{"compound": "monoclinic HfO2", "system": "Se incorporated on the O sublattice, at the O site with 3 Hf neighbors (average distance 2.08 Å), spin moment 0 μB in the +4 charge state and 1 μB in the +3 charge state, with the +4 charge state in a metastable structure", "method": "DD-r2SCAN", "remark": "it has rearranged away from the named sites; one charge is never the lowest (negative U); such values missed their lab check", "lattice relaxation energy in charge state +4, starting from the relaxed structure of charge state +3 [eV]": 1.96, "HR factor, q = +4, starting at the q = +3 geometry": 40, "effective phonon energy at charge +4, +4/+3 configuration coordinate [meV]": 46, "lattice relaxation energy in charge state +3, starting from the relaxed structure of charge state +4 [eV]": 1.96, "HR factor, q = +3, starting at the q = +4 geometry": 77, "effective phonon energy at charge +3, +4/+3 configuration coordinate [meV]": 23}